Computed values

Within r2SCAN with HSE06 band edges, an Al substitutional on Ti in cesium lithium titanium oxide Cs3LiTi7O16 [P1] (crystallographic site 1a located at 0.2, 0.1, 0.62) is found to have a number of unpaired electrons (q = +1) of 0.00, a number of unpaired electrons (q = 0) of 1 and a number of unpaired electrons (q = -1) of 0.00.

An Al substitutional on Si in SSeSi [C2/m] was studied in DD-RSH-CAM (remark: further charges may be stable), where its acceptor ionization energy (0/−) equals 1.01 eV and its (0/−) acceptor level below the conduction band equals 2.98 eV.

A vacant O site next to a vacant O site in cubic O3Sc2 [Ia-3] was studied in r2SCAN, where its binding energy (Va_O^2+ + Va_O^2+ → (Va_O–Va_O)^4+, > 0 is attractive) equals -0.77 eV, its binding energy (Va_O^+ + Va_O^2+ → (Va_O–Va_O)^3+, > 0 is attractive) equals -0.35 eV, its binding energy (Va_O^+ + Va_O^+ → (Va_O–Va_O)^2+, > 0 is attractive) equals -0.16 eV, its binding energy (Va_O^0 + Va_O^+ → (Va_O–Va_O)^+, > 0 is attractive) equals 0.37 eV, its binding energy (Va_O^0 + Va_O^0 → (Va_O–Va_O)^0, > 0 is attractive) equals 0.20 eV and its binding energy (Va_O^- + Va_O^0 → (Va_O–Va_O)^-, > 0 is attractive) equals 0.39 eV.

A N substitutional on O in B6O18Sr7Zr [R-3] (18f lattice site located at 0.04, 0.16, 0.38) was studied in r2SCAN with HSE06 band edges, where its (+/0) donor level above the valence band equals 0.62 eV, its donor ionization energy (+/0) equals 5.24 eV, its acceptor ionization energy (0/−) equals 2.26 eV and its (0/−) acceptor level below the conduction band equals 3.61 eV.

Within r2SCAN, the (110) surface of yttrium copper oxide YCu2O4 [I41/a] (terminated by half a plane of Y, with O beneath) is found to have an out-of-plane displacement of outer yttrium atoms (positive away from the slab centre) of -0.23 Å.

Zn on Sn's site in Ag2ZnSnS4 [I-42m] was studied in DD-RSH-CAM, where its (−/2−) double acceptor level above the valence band equals 0.95 eV and its (−/2−) double acceptor level below the conduction band equals 0.82 eV.

Within HSE06, the (001) surface of LiSr2NH2 [Pnma] (ending in H (out of LiH) over Li (out of LiH) and Sr, from the bulk band edges) is found to have a VBM depth below vacuum of 4.49 eV.

La_i diffusion in lanthanum molybdenum oxide La2MoO6 [P21/c] (ion charge: 3, path: the easiest that leads in all three directions) was studied in r2SCAN on a learned potential's paths, where its Em (3D) equals 1.62 eV.